Simulation summary

CsRbSr2Cl6 [No. 65] by mBEEF (remark: doubtful: the cell and its end members may not have kept one structure) -> mixing energy relative to CsSrCl3 and RbSrCl3 in the P4/mbm structure 2.277 meV/atom